First-principles data

Task: estimate the DFT-r2SCAN result for Y3Mg3CuZnAl in P-6, No. 174.
Answer: shear modulus G 32.0 GPa, tensile modulus 81.6 GPa, Poisson's ratio 0.28, calculated density 4.05 g/cm3, bulk modulus (K) 61.0 GPa and universal anisotropy index A^U 3.5

Task: estimate the DFT-r2SCAN result for SrPdAu11 in C2/m, No. 12.
Answer: average Bader charge of Sr 1.52 e, average Bader charge of Pd -0.01 e and average Bader charge of Au -0.14 e

Task: estimate the r²SCAN+U result for BaVWO6 in C2, No. 5.
Answer: n-type DOS effective mass 7.8 m_e, N_C (300 K) 5.5e+20 cm^-3, gap to the next-higher conduction band in the same spin channel 0.23 eV, opposite-spin CB edge relative to the overall CB minimum 0.62 eV, hole eff. mass 12 m_e and hole density-of-states effective mass 9.9 m_e

Q: What does DFT-r2SCAN give for Pd6Au2Zn in C2/m, No. 12?
A: The average Bader charge of Pd is -0.06 e, the average Bader charge of Au is -0.11 e and the average Bader charge of Zn is 0.58 e.

Q: What does DFT-r2SCAN give for HfZrTiPd4As4 in Pm, No. 6?
A: The number of 4d electrons per palladium atom in filled states is 9.2, the barycentre of the filled part of the Pd 4d band referenced to the Fermi energy is -3.73 eV, the number of 4s electrons per arsenic atom in filled states is 1.6, the barycentre of the filled part of the As 4s band referenced to the Fermi energy is -12.07 eV, the number of 4p electrons per arsenic atom in filled states is 3.7 and the barycentre of the filled part of the As 4p band referenced to the Fermi energy is -4.14 eV.

Task: estimate the r²SCAN+rVV10 result for La4CoCl5 in C2/m, No. 12.
Answer: band gap pressure coefficient -47.5 meV/GPa, calculated band-gap deformation potential dE_g/d ln V 1.22 eV, calculated hydrostatic deformation potential of the lowest direct gap (dE/d ln V) 1.75 eV and bulk modulus (K) 25.7 GPa

Q: What does r²SCAN+U give for ahlfeldite (NiSeO3·2H2O)?
A: The maximum spin moment within an atomic sphere is 1.71 Bohr magnetons and the E(best non-AM order) − E(best AM order) is -0.8 meV per magnetic atom.

Task: estimate the DFT-r2SCAN result for CaCuScTe2S in Cmcm, No. 63.
Answer: number of 3d electrons per copper atom in filled states 9.8, barycentre of the filled part of the Cu 3d band referenced to the valence band edge E_v -2.57 eV, number of 3d electrons per scandium atom in filled states 1.7, barycentre of the filled part of the Sc 3d band referenced to the valence band edge E_v -2.88 eV, number of 5s electrons per tellurium atom in filled states 1.8 and barycentre of the filled part of the Te 5s band referenced to the valence band edge E_v -11.27 eV

Q: What does r²SCAN+rVV10 give for NaAgReCl6 in P-31c?
A: The V/N is 23 Å³/atom.

Q: What does DFT-r2SCAN give for CsSbPoO6 in Imma, No. 74?
A: The E_hull is 26 meV per atom, the cohesive energy (E_coh) is 3.79 eV per atom, the calculated density is 6.40 g/cm3 and the formation energy per atom including spin-orbit coupling is -1.209 eV per atom.

Task: estimate the DFT-r2SCAN result for Pd2Te in Pnma, No. 62.
Answer: C44 13.5 GPa, C55 40.4 GPa and C66 3.0 GPa

Task: estimate the DFT-r2SCAN result for Ti10Sn6Si in P-31m, No. 162 (remark: metallic, and in good metals electrons carry most of the heat).
Answer: K/μ 1.73, speed of sound (longitudinal) 5.67 km s⁻¹, speed of sound (transverse waves) 3.24 km s⁻¹, average elastic wave velocity v_m 3.60 km s⁻¹, T_D 405 K and κ_L,min 0.97 W/m·K

Q: What does DFT-r2SCAN give for Al3BC3 in P63/mmc, No. 194?
A: The band gap pressure coefficient is 3.2 meV/GPa, the calculated band-gap deformation potential dE_g/d ln V is -0.51 eV, the calculated hydrostatic deformation potential of the lowest direct gap (dE/d ln V) is -0.17 eV and the bulk modulus (K) is 159 GPa.
Measurements on Al3BC3 (phase not stated) find a bulk modulus of 123 GPa (ceramic).

Q: What does r²SCAN+rVV10 give for potassium tetrachlorozincate in Pnma, No. 62?
A: The band gap pressure coefficient is 36.7 meV/GPa, the calculated band-gap deformation potential dE_g/d ln V is -0.62 eV, the calculated hydrostatic deformation potential of the lowest direct gap (dE/d ln V) is -0.62 eV and the bulk modulus (K) is 16.9 GPa.

Q: What does DFT-r2SCAN give for Fe2Ir in C2/m, No. 12?
A: The nearest-neighbour Fe–Fe distance is 2.50 angstrom and the first-neighbor distance r(Fe–Ir) is 2.56 angstrom.

Q: What does DFT-r2SCAN give for CaCo5As3 in Cmcm, No. 63?
A: The enthalpy of formation is -0.3 eV per atom.